crystal; space group; system; functional; remark; result
trigonal Mn₂Rh₃Sb; P3̄m1, No. 164; -; PBEsol+DMFT; -; "highest long-lived on-site d-electron moment in the paramagnetic (PM) phase 3.960 Bohr magnetons; highest instantaneous on-site magnetic moment of the d electrons 4.055 Bohr magnetons"
cubic MnAl; Pm3̄m, No. 221; Sn_Mn, 1 out of 16; PBEsol+DMFT; -; "highest long-lived on-site d-electron moment in the paramagnetic (PM) phase 2.784 Bohr magnetons; highest instantaneous on-site magnetic moment of the d electrons 3.103 Bohr magnetons"
tetragonal TiTaNb; I4mm, No. 107; (100) slab, 4.9 Å slab; PBEsol+DMFT; -; "highest long-lived on-site d-electron moment in the paramagnetic (PM) phase 0.204 Bohr magnetons; highest instantaneous on-site magnetic moment of the d electrons 1.807 Bohr magnetons; quasiparticle mass renormalization 1.134"
trigonal ZrNbTe₄; P3̄m1, No. 164; Ta_Nb, 1 out of 4; PBEsol+DMFT; -; "highest long-lived on-site d-electron moment in the paramagnetic (PM) phase 0.339 Bohr magnetons; highest instantaneous on-site magnetic moment of the d electrons 1.810 Bohr magnetons"
Fe2Pt2Ni3; C2/m; -; PBEsol+DMFT; -; "highest long-lived on-site d-electron moment in the paramagnetic (PM) phase 2.451 Bohr magnetons; highest instantaneous on-site magnetic moment of the d electrons 2.723 Bohr magnetons"
triclinic Ca₂Mn₂O₂SSe; P1, No. 1; -; PBEsol+DMFT; -; "highest long-lived on-site d-electron moment in the paramagnetic (PM) phase 4.784 Bohr magnetons; highest instantaneous on-site magnetic moment of the d electrons 4.807 Bohr magnetons"
monoclinic VAlO₃; P2₁/m, No. 11; (110) slab, 10.4 Å slab; PBEsol+DMFT; not the ground state; "highest long-lived on-site d-electron moment in the paramagnetic (PM) phase 1.973 Bohr magnetons; highest instantaneous on-site magnetic moment of the d electrons 2.160 Bohr magnetons"
orthorhombic FeSn₂; Fmmm, No. 69; Be_Sn (site 1 of 2), 1 out of 24; PBEsol+DMFT; -; "highest long-lived on-site d-electron moment in the paramagnetic (PM) phase 1.422 Bohr magnetons; highest instantaneous on-site magnetic moment of the d electrons 2.132 Bohr magnetons"
BiMnSe3; P21/m; (100) surface, 12.0 Å film; PBEsol+DMFT; -; "highest long-lived on-site d-electron moment in the paramagnetic (PM) phase 3.839 Bohr magnetons; highest instantaneous on-site magnetic moment of the d electrons 3.966 Bohr magnetons"
triclinic Ti₄CO₅; P1̄, No. 2; neutral V_O (site 1 of 3), 30-site supercell; PBEsol+DMFT; -; "highest long-lived on-site d-electron moment in the paramagnetic (PM) phase 0.112 Bohr magnetons; highest instantaneous on-site magnetic moment of the d electrons 1.430 Bohr magnetons"
rhombohedral Sc₃Fe₈Ga; R3m, No. 160; -; PBEsol+DMFT; -; "highest long-lived on-site d-electron moment in the paramagnetic (PM) phase 1.022 Bohr magnetons; highest instantaneous on-site magnetic moment of the d electrons 2.018 Bohr magnetons"
TaRuCoZn; F-43m; (110) surface, 4.2 Å film; PBEsol+DMFT; -; "highest long-lived on-site d-electron moment in the paramagnetic (PM) phase 0.279 Bohr magnetons; highest instantaneous on-site magnetic moment of the d electrons 1.468 Bohr magnetons; quasiparticle mass renormalization 1.342"
tetragonal Mn₂FeGe; P4/mmm, No. 123; Cd_Mn, 1 out of 16; PBEsol+DMFT; -; "highest long-lived on-site d-electron moment in the paramagnetic (PM) phase 2.456 Bohr magnetons; highest instantaneous on-site magnetic moment of the d electrons 2.929 Bohr magnetons"
NiAlCu3; Cm; -; PBEsol+DMFT; -; "highest long-lived on-site d-electron moment in the paramagnetic (PM) phase 0.091 Bohr magnetons; highest instantaneous on-site magnetic moment of the d electrons 0.966 Bohr magnetons; quasiparticle mass renormalization 1.207"
Ta3W2Mo; Cmmm; (010) surface, 6.8 Å film; PBEsol+DMFT; -; "highest long-lived on-site d-electron moment in the paramagnetic (PM) phase 0.156 Bohr magnetons; highest instantaneous on-site magnetic moment of the d electrons 1.797 Bohr magnetons; quasiparticle mass renormalization 1.033"
tetragonal Ba₂FeNbO₆; P4/mmm, No. 123; -; PBEsol+DMFT; not the ground state; "highest long-lived on-site d-electron moment in the paramagnetic (PM) phase 4.576 Bohr magnetons; highest instantaneous on-site magnetic moment of the d electrons 4.622 Bohr magnetons"
layered perovskite Sr₂RuO₄; -; Ca_Ru, 1 out of 5; PBEsol+DMFT; -; "highest long-lived on-site d-electron moment in the paramagnetic (PM) phase 1.513 Bohr magnetons; highest instantaneous on-site magnetic moment of the d electrons 2.091 Bohr magnetons"
rhombohedral Sc₂Ru₃Co; R3̄m, No. 166; Fe_Co, 1 out of 4; PBEsol+DMFT; -; "highest long-lived on-site d-electron moment in the paramagnetic (PM) phase 1.698 Bohr magnetons; highest instantaneous on-site magnetic moment of the d electrons 2.315 Bohr magnetons"
monoclinic Hf₃VS₂Se₆; Cm, No. 8; neutral v_Hf (next to 1 S and 5 Se), 36-site supercell; PBEsol+DMFT; -; "highest long-lived on-site d-electron moment in the paramagnetic (PM) phase 1.115 Bohr magnetons; highest instantaneous on-site magnetic moment of the d electrons 1.994 Bohr magnetons"
tetragonal Y₄Ni₂AlGa; P4/mmm, No. 123; -; PBEsol+DMFT; -; "highest long-lived on-site d-electron moment in the paramagnetic (PM) phase 0.113 Bohr magnetons; highest instantaneous on-site magnetic moment of the d electrons 1.025 Bohr magnetons; quasiparticle mass renormalization 1.154"
monoclinic Zn₃HgV₄O₁₄; C2, No. 5; -; PBEsol+DMFT; -; "highest long-lived on-site d-electron moment in the paramagnetic (PM) phase 0.035 Bohr magnetons; highest instantaneous on-site magnetic moment of the d electrons 1.471 Bohr magnetons"
Cu2CoSnSe4; I-42m; Zn substituting for Cu, 1 in 8; PBEsol+DMFT; -; "highest long-lived on-site d-electron moment in the paramagnetic (PM) phase 2.817 Bohr magnetons; highest instantaneous on-site magnetic moment of the d electrons 2.869 Bohr magnetons"
cubic CrIr₃; Pm3̄m, No. 221; -; PBEsol+DMFT; -; "highest long-lived on-site d-electron moment in the paramagnetic (PM) phase 1.089 Bohr magnetons; highest instantaneous on-site magnetic moment of the d electrons 2.304 Bohr magnetons; quasiparticle mass renormalization 1.769"
tetragonal Y₂Ni₄AlSi₃; P4̄m2, No. 115; neutral V_Si (4-fold site), 30-site supercell; PBEsol+DMFT; -; "highest long-lived on-site d-electron moment in the paramagnetic (PM) phase 0.075 Bohr magnetons; highest instantaneous on-site magnetic moment of the d electrons 0.982 Bohr magnetons"
tetragonal VCrPd₁₄; P4/mmm, No. 123; neutral v_Pd (site 2 of 5), 32-site supercell; PBEsol+DMFT; -; "highest long-lived on-site d-electron moment in the paramagnetic (PM) phase 4.128 Bohr magnetons; highest instantaneous on-site magnetic moment of the d electrons 4.251 Bohr magnetons"
cubic Fe₉Se₈; Fm3̄m, No. 225; -; PBEsol+DMFT; -; "highest long-lived on-site d-electron moment in the paramagnetic (PM) phase 1.800 Bohr magnetons; highest instantaneous on-site magnetic moment of the d electrons 2.353 Bohr magnetons; quasiparticle mass renormalization 4.519"
tetragonal LaCoGeN; P4/nmm, No. 129; -; PBEsol+DMFT; -; "highest long-lived on-site d-electron moment in the paramagnetic (PM) phase 0.177 Bohr magnetons; highest instantaneous on-site magnetic moment of the d electrons 1.400 Bohr magnetons; quasiparticle mass renormalization 1.290"
FeCoAl2; P4/mmm; Hg substituting for Al, under +2.25% of biaxial strain in the (001) plane, 12.5% Hg; PBEsol+DMFT; -; "highest long-lived on-site d-electron moment in the paramagnetic (PM) phase 0.680 Bohr magnetons; highest instantaneous on-site magnetic moment of the d electrons 1.772 Bohr magnetons"
Mn₄Al₃; -; (001) film, ≈10-Å-thick layer, film plane {100} in the underlying cubic frame, outermost Al exchanged for In; PBEsol+DMFT; -; "highest long-lived on-site d-electron moment in the paramagnetic (PM) phase 0.987 Bohr magnetons; highest instantaneous on-site magnetic moment of the d electrons 2.260 Bohr magnetons; quasiparticle mass renormalization 1.897"
tetragonal MgNi₂P₂; I4/mmm, No. 139; -; PBEsol+DMFT; -; "highest long-lived on-site d-electron moment in the paramagnetic (PM) phase 0.042 Bohr magnetons; highest instantaneous on-site magnetic moment of the d electrons 0.954 Bohr magnetons"
FeN2; Pnnm; -; PBEsol+DMFT; -; "highest long-lived on-site d-electron moment in the paramagnetic (PM) phase 0.641 Bohr magnetons; highest instantaneous on-site magnetic moment of the d electrons 1.703 Bohr magnetons"
rhombohedral Mn₄CrSe₈; R3̄m, No. 166; neutral Seᵢ, 26-site supercell; PBEsol+DMFT; -; "highest long-lived on-site d-electron moment in the paramagnetic (PM) phase 4.094 Bohr magnetons; highest instantaneous on-site magnetic moment of the d electrons 4.183 Bohr magnetons"